Computed values

1. tetragonal Nb$_5$Se$_4$(001) in #87, thickness t = 5.1 Å: DFT-PBEsol (remark: doubtful) electronic density of states near the Fermi level (within about 0.2 eV) 0.690 states/eV per atom
2. KCuCl$_2$, (11-20) film, slab thickness of about 10 Å, indexed in the ordered cell, K atoms nearest the surface replaced with Rb: HISS electron affinity χ 1.49 eV
3. rhombohedral TiTaZnC(11$\bar{2}$0) in #160, thickness t = 6.1 Å: DFT-r2SCAN average nearest-neighbor distance 2.150 angstrom, film thickness (nucleus to nucleus) 4.680 angstrom, minimum distance between any two atoms 2.004 angstrom
4. Ca$_2$Ir$_2$In, (100) film, slab thickness of about 10 Å, indexed in the ordered cell, Ca atoms nearest the surface replaced with Sr: DFT-r2SCAN electronic density of states near the Fermi level (within about 0.2 eV) 0.486 states/eV per atom
5. Mg2YNi in Cmcm, (010) surface, 9.9 Å film: DFT-PBEsol γ$_{surf}$ 0.97 J m⁻²
6. triclinic Sc$_5$Ru in #2: BEEF-vdW electronic density of states near the Fermi level (within about 0.4 eV) 1.234 states/eV per atom
7. orthorhombic ordered Ta$_{0.5}$Nb$_{0.5}$Mo(010) in #35, thickness t = 4.6 Å: MACE-MPA-0 (machine-learned potential) γ$_{surf}$ 2.37 J m⁻²
8. tetragonal Fe$_5$PtPd$_4$(110) in #123, thickness t = 7.6 Å: DFT-r2SCAN γ$_{surf}$ 2.02 J m⁻²
9. tetragonal Ca$_2$RhIn$_8$ in #123, V$_{\mathrm{In}}^{×}$ (site 2 of 3), supercell of 33 atoms: r2SCAN+D3(BJ)-ATM electronic density of states near the Fermi level (within about 0.4 eV) 0.397 states/eV per atom
10. Ga8TeSe7 in P1, Cl substituting for Se (site 3 of 7), 1 in 14: r2SCAN+D3(BJ) (remark: doubtful: the moment doesn't fit the electron count, so bands are partly filled on this k-mesh) M$_{tot}$ per cell 0.778 μ_B, largest local spin magnetic moment μ$_{spin}$ 0.108 μ_B
11. HfSc3Ge4Sb4 in I4mm: DFT-PBEsol cell volume per atom 20.7 Å³/atom
12. monoclinic Sr$_5$Ca$_2$ in #12, Ba$_{\mathrm{Ca}}$, on 1 of 8 sublattice sites: r2SCAN+D3(BJ)-ATM electronic density of states near the Fermi level (within about 0.4 eV) 1.199 states/eV per atom
13. tetragonal Nb$_3$Ru$_4$Cu in #139, Cu$_{\mathrm{Nb}}^{×}$ (14-fold site), 32-atom cell, μ$_i$ = μ$_i$(pure element): DFT-r2SCAN ΔE$_f$ 1.25 eV
14. orthorhombic MgPt$_4$Ni$_2$Pd$_2$ in #44: BLYP (remark: doubtful: it includes the strain energy of another functional's geometry) enthalpy of formation -0.17 eV atom⁻¹
15. orthorhombic Ba$_2$PdCu$_3$Sb$_4$ in #21, Ge$_{\mathrm{Sb}}$ (site 2 of 3), on 1 of 12 sublattice sites: DFT-HSE06 electronic density of states near the Fermi level (within about 0.4 eV) 0.319 states/eV per atom
16. tetragonal WNi$_3$Zn$_2$(101) in #123, thickness t = 7.7 Å: DFT-HSE06 calculated bandgap 0.00 eV
17. trigonal PdNi$_2$Au$_3$Sn$_6$(10$\bar{1}$0) in #164, thickness t = 7.1 Å: HSEsol work function 4.27 eV
18. V5RhPt4 in P4/mmm, (110) surface, 7.6 Å film: DFT-HSE06 work function 4.76 eV
19. tetragonal Nb$_4$FeP in #124, Ta$_{\mathrm{Nb}}$, on 1 of 16 sublattice sites: DFT-HSE06 substitution energy E$_{sub}$ -0.06 eV
20. orthorhombic K$_4$Pd$_2$H$_6$BrCl in #44: DFT-HSE06 crystallographic density D$_x$ 2.926 g cm⁻³, average nearest-neighbor distance 2.075 angstrom, unit cell dimension a 7.888 angstrom, unit-cell edge length b 9.340 angstrom, unit-cell parameter c 7.560 angstrom, mean nearest-neighbour (NN) separation for chlorine 2.451 angstrom
21. orthorhombic Ti$_3$TaCo$_4$Si$_4$ in #25: HISS electronic density of states near the Fermi level (within about 0.4 eV) 0.411 states/eV per atom
22. V$_2$Al$_3$, (100) film, ~9 Å slab cut parallel to {310} of the cubic parent structure, with Ga occupying the outermost Al sites: DFT-HSE06 work function 3.95 eV
23. cubic ScCuZnAl in #216, Sc$_{\mathrm{Zn}}^{×}$, 32-atom cell, μ$_i$ = μ$_i$(pure element): DFT-PBEsol ΔE$_f$ 1.42 eV
24. tetragonal CaLaZn(100) in #107, thickness t = 9.0 Å: DFT-HSE06 electronic density of states near the Fermi level (within about 0.2 eV) 0.908 states/eV per atom